Computed values

HSE06 predicts that the (11-20) surface of In3AlAs4 (space group P3m1) (4.2 Å film) has a VBM depth below vacuum of 5.9 eV.

PBEsol predicts that Ge substituting for As (site 1 of 2) in In8N3As5 (space group I-4m2) (1 in 10) has a substitution energy E$_{sub}$ of 0.9 eV.

PBEsol gives a neutral Mg monovacancy (site 2 of 3) in Ge$_3$Mg$_4$SnSr$_2$ (space group P$\bar{4}$m2) (30-atom cell) a density of states within about 0.4 eV of the Fermi energy of 0.348 states/eV per atom.

r2SCAN predicts that a neutral Ni monovacancy in CuNiPt$_2$Ti$_2$Zn$_2$ (space group P$\bar{4}$m2) (32-atom cell) has a density of states within about 0.4 eV of the Fermi energy of 0.668 states/eV per atom.

HSE06 gives W incorporated on the Sc sublattice in Pt$_2$RhSc (space group P4/mmm) (1 in 8) a density of states within about 0.4 eV of the Fermi energy of 0.536 states/eV per atom.

PBEsol gives a neutral As monovacancy in indium arsenate (InAsO$_4$) (space group Cmcm) (36-atom cell, from the pure elements) (remark: doubtful: the cell isn't fully relaxed) an E$_f$ of 7.8 eV.

r2SCAN gives a (001)-oriented film of NiRuSi (about 10 Å thick (on the ordered crystal's own axes)) a density of states within about 0.2 eV of the Fermi energy of 0.888 states/eV per atom.

HSE06 predicts that Au$_2$Cu$_2$PdZn$_2$ (001) (space group C2/m) (12.5 Å film) (remark: doubtful) has an E$_{vac}$ − E$_F$ of 4.4 eV.

r2SCAN predicts that a neutral Te-on-In antisite in BaIn$_2$Te$_4$ (space group I422) (28-atom cell) has a net spin magnetization integrated over the cell of 1 μ_B and a maximum site-projected spin moment of 0.292 μ_B.

r2SCAN predicts that L12 Ag3Au (space group Pm-3m) has a mean atomic volume of 17 Å³ per atom.

EAM (force field) predicts that CoCu$_2$Ni (11$\bar{2}$0) (space group R3m) (6.2 Å film) has a γ$_{surf}$ of 1.9 J m-2.

HSE06 predicts that the (010) surface of GaTaO4 (space group Pnc2) (11.6 Å film) has a VBM depth below vacuum of 9.0 eV.